* interstitial H in a-InGaZnO4 at a reduced density of 4.75 g/cm³, 168-atom sample no. 5, Fermi level at the conduction band minimum, against ½H2: DD-PBE0 (remark: a learned potential made the glass; not checked against measurements) formation energy of the most favorable site in the +1 charge state -0.24 eV, defect formation energy at the lowest-energy site (q = -1, only the hydride counted for q = -1) -0.55 eV, formation energy of a hydroxyl with two nearby trapped electrons at the most stable site in charge state -1 -0.77 eV